Q: What does PET-OMat-S (machine-learned potential) give for TiBiFe2O6 (space group R3, #146) (remark: without LO-TO splitting)?
A: The highest zone-center phonon frequency is 610 cm⁻¹.

Q: What does PBE+D3(BJ) give for WMoS2Se2 (space group Pm, #6) (biaxial ε_∥ = -1.5%, (001) plane) (remark: without LO-TO splitting)?
A: The highest zone-center phonon frequency is 435 cm⁻¹.

Task: estimate the EAM (force field) result for AgCuAl (space group C2/m, #12) (remark: doubtful: it relaxed to a cell whose proportions differ from the given one's by over 8%; without LO-TO splitting).
Answer: highest zone-center phonon frequency 272 cm⁻¹

Task: estimate the MACE-MPA-0 (machine-learned potential) result for HfZrGeSiSe8 (space group I-4, #82) (remark: without LO-TO splitting).
Answer: highest zone-center phonon frequency 262 cm⁻¹

Task: estimate the PBE result for ZrCd2 (space group I4/mmm) (+3% biaxial strain in the (001) plane) (remark: without LO-TO splitting).
Answer: highest zone-center phonon frequency 141 cm⁻¹

Task: estimate the PBE+D3(BJ) result for zinc hexafluorostannate (space group Pm, #6) (remark: without LO-TO splitting).
Answer: highest zone-center phonon frequency 581 cm⁻¹

Q: What does CHGNet 0.3.0 (machine-learned potential) give for CaTi2GeO6 (space group Fm-3m, #225) (remark: without LO-TO splitting)?
A: The highest zone-center phonon frequency is 935 cm⁻¹.

Task: estimate the vdW-DF2 result for palladium chloride (space group C2/m, #12) (remark: doubtful: it relaxed to a cell whose proportions differ from the given one's by over 8%; without LO-TO splitting).
Answer: highest zone-center phonon frequency 283 cm⁻¹

Task: estimate the PBEsol result for CoCu2 (space group I4/mmm, #139) (remark: without LO-TO splitting).
Answer: highest zone-center phonon frequency 254 cm⁻¹

Q: What does PBE give for cubic CsO4Cl (space group F-43m) (+2.4% biaxial strain in the (111) plane) (remark: without LO-TO splitting)?
A: The highest zone-center phonon frequency is 1019 cm⁻¹.

Task: estimate the MACE-MPA-0 (machine-learned potential) result for Sr2RuHfO6 (space group P4/mmm, #123) (remark: without LO-TO splitting).
Answer: highest zone-center phonon frequency 710 cm⁻¹

Q: What does BLYP give for a free-standing 2D crystal of indium(III) bromide (remark: without LO-TO splitting)?
A: The highest zone-center phonon frequency is 202 cm⁻¹.